Calculations on the reaction CCC* → C2* + C* on Si-terminated NbSi2(10-12) with harmonic transition-state theory on RPBE//rev-vdW-DF2 (remark: the saddle has no imaginary mode on a rigid slab; the barrier may be too low, as DFT didn't follow the whole path) yield a log10 of the reverse rate constant in s⁻¹ at 300 °C, per site at unit coverages of 2.1.
Calculations on the dissociation of adsorbed Al(CH3)Cl into adsorbed Al(CH3) and Cl on the Al/Ir-terminated IrAl(110) surface with optB88-vdW//rev-vdW-DF2 (remark: this method puts whole depositions too far uphill) yield a reaction energy at infinite separation of the adsorbed species of 0.18 eV.
Calculations on an isolated neutral Fe–Xe atom pair (head-on impact, CM-frame energies, lowest electronic state obtained) with scalar-relativistic r²SCAN (remark: not checked against measurements) yield a closest-approach distance at 1000 eV of 0.623 Å and a closest-approach distance at 3000 eV of 0.4474 Å.
With HSE06-D3(BJ)//r²SCAN+rVV10, we obtain for the reaction O-H* + MoCl5 → O-MoCl4* + HCl at a full inhibitor layer of (dimethylamino)trimethylsilane (bound by SiMe3(NMe2) + H* → SiC3H9* + C2H7N; 0.7 per nm²) on methyl-terminated amorphous SiO2 with residual OH (2.8 Si-CH3 and 1.4 OH per nm²), a model of SiOCH (1.45 nm² supercell) (remark: not checked against measurements; one patch of a glass that a learned potential made; the slab may have a lower form) an apparent activation energy relative to the separated reactants of 1.61 eV, an energy barrier with respect to the adsorbed state of 2.36 eV, an increase in TS energy caused by the inhibitor, relative to the uninhibited surface, each at its best site of 1.84 eV, a ΔE_r for forming the adsorbed products from the non-interacting reactants of 0.59 eV and an overall reaction energy, separated reactants to separated products of 0.80 eV.
With optB88-vdW//r²SCAN+rVV10, we obtain for the reaction MoCp2H2 → MoH(C5H5)2* + H* (MoCp2H2 = bis(cyclopentadienyl)dihydridomolybdenum) on clean copper (111) surface (0.88 nm² supercell) (remark: not checked against measurements) a ΔE_r for forming the adsorbed products from the non-interacting reactants of -0.74 eV.
With HSE06 ΔSCF on r²SCAN+rVV10 geometries, we obtain for an Al atom (bonded to O and 2 C, and to O of the surface) of intact adsorbed AlMe2(OiPr) on a-Al2O3 with OH coverage of 7.2 nm⁻² (at a coverage of 0.90/nm²) (remark: not checked against measurements; one small patch, and a learned potential made the glass; the surface is metastable, as it has a lower form; a bond of the surface opens) an E_B(Al 2p3/2) − E_B(Al 2p3/2 of gaseous AlMe2(OiPr), site bonded to O and 2 C) of -0.85 eV.
With rev-vdW-DF2//r²SCAN+rVV10, we obtain for H2O adsorbate on a fluorinated m-ZrO2(-111) slab, 18.0 F atoms/nm² (not dissociated, surface concentration 0.75E14 cm-2) (remark: not checked against measurements; the surface is metastable, as it has a lower form; a bond of the surface opens) an electronic adsorption energy ΔE_ads, exothermic negative of -0.95 eV.
Calculations on a freestanding 1.18 nm thick membrane with (111) surface orientation, made of cubic ScAl3 (space group Pm-3m) (5 atomic planes, ordered array of 3.5 F adatoms per nm² on the upper surface, at 300 K, current flow in the [1-21] direction) with PBEsol on rescaled r²SCAN geometries (remark: not checked against measurements) yield a width-normalised ballistic conductance for a chemical potential shift of -0.2 eV of 5.41 G₀/nm, a width-normalised ballistic conductance for a chemical potential shift of -0.1 eV of 4.21 G₀/nm, a width-normalised ballistic conductance for a chemical potential shift of +0.1 eV of 4.79 G₀/nm and a width-normalised ballistic conductance for a chemical potential shift of +0.2 eV of 5.04 G₀/nm.
Calculations on a Zn atom (neighbours O at 1.95, 1.96 and 2.20 Å; nearest metal Zn at 2.72 Å; 1.81 Å from the defect) with the most spin in its sphere at an O vacancy (charge +1; the missing O was bonded to 1 Ga and 3 Zn; nearest metals Zn at 1.8 Å, Zn at 2.1 Å, Zn at 2.3 Å, Ga at 2.7 Å and Zn at 2.9 Å) in a-In–Ga–Zn–O with cation ratio In:Ga:Zn = 1:3:6 with r2SCAN meta-GGA (remark: not checked against measurements; a learned potential made the glass; the isotropic part lacks core polarization; this form is never the stable one in HSE06) yield an isotropic ⁶⁷Zn hyperfine coupling constant of 354 MHz, a smallest-magnitude ⁶⁷Zn A-tensor principal component of 342 MHz, a principal value of A(⁶⁷Zn) with the second-largest magnitude of 346 MHz and a principal ⁶⁷Zn HFCC (largest in magnitude) of 375 MHz.
Calculations on the reaction cyclo[CH(Si)CHCHCHCH]* → (Cp)* + Si* on Si-terminated hexagonal MoSi2(10-11) with optB88-vdW//rev-vdW-DF2 (remark: the same calculation in rev-vdW-DF2 missed its lab check) yield a barrier height from the adsorbed reactant to the transition state of 1.20 eV.
With RPBE//rev-vdW-DF2, we obtain for the H-transfer step from adsorbed CH2N to the Ni(111) surface, CH2N* → HCN* + H* (remark: not checked against measurements) a reaction energy at infinite separation of the adsorbed species of 0.04 eV.
Calculations on a freestanding anatase (I41/amd) TiO2 (101) slab with 4 cation layers (ε_xx = ε_yy = -2%, clean slab) with one-shot HSE06 on r²SCAN+rVV10 orbitals and geometries (remark: not checked against measurements; one-shot gaps come out too wide in this compound; the k-mesh can miss a band edge) yield an E_vac − E_CBM(bulk) averaged over both faces of 4.29 eV.
Calculations on the reaction SiHCl3* → SiHCl2* + Cl* on Ni/Si-terminated NiSi(111) precovered with 2.6 Si per nm² (1.16 nm² cell) with r²SCAN+rVV10//rev-vdW-DF2 (remark: the same calculation in rev-vdW-DF2 missed its lab check on clean surfaces' barriers; the clean surface was searched harder than the layer) yield a TS energy shift, covered minus clean surface, gas-referenced of 0.58 eV.
With rev-vdW-DF2, we obtain for SiCl4 adspecies on the Si termination of TaSi2(10-12) a longest intra-adsorbate Cl-Si bond length of 2.04 Å.
Calculations on the Cu_Mg defect in MgO (net charge -1 per defect, number density 1 x 10^20/cm^3, scattering by free charge carriers excluded) with r²SCAN + T-matrix and Boltzmann transport (remark: this method missed its lab check on dopants that give free carriers) yield an average phonon-defect relaxation rate 1/τ at 2 THz, mass mismatch only of 0.28 ns⁻¹, an average phonon-defect relaxation rate 1/τ at 3 THz, mass mismatch only of 2.0 ns⁻¹, an average phonon-defect relaxation rate 1/τ at 4 THz, mass mismatch only of 12 ns⁻¹, an average phonon-defect relaxation rate 1/τ at 6 THz, mass mismatch only of 170 ns⁻¹, an average phonon-defect relaxation rate 1/τ at 8 THz, mass mismatch only of 38 ns⁻¹ and an average phonon-defect relaxation rate 1/τ at 12 THz, mass mismatch only of 18 ns⁻¹.
Calculations on the aqueous conversion of [Ag(H2O)5]⁺ (trigonal bipyramidal, singlet) to [Ag(H2O)4]⁺ (tetrahedral, singlet) (balanced by liquid water) with ωB97M-V/SMD//B3LYP-D4 with no outer waters (remark: not checked against measurements; a structure keeps a stray imaginary mode) yield a ΔG° at 25 °C of -2.3 kJ/mol.